{"formula": "NbZrNO₃", "sg": "P2₁, #4", "xc": "PBEsol", "hole effective mass m_h* harmonically averaged over directions [m0]": 1.808, "G_H [GPa]": 103.5, "VRH Young's modulus [GPa]": 268.3, "Poisson's ratio (Voigt–Reuss–Hill average)": 0.296, "longitudinal wave speed c_L in a polycrystal [km/s]": 7.648}
{"formula": "InSbSe", "sg": "Pm", "case": "sheet, 2 layers", "xc": "r2SCAN+rVV10", "hole effective mass m_h* harmonically averaged over directions [m0]": 1.669}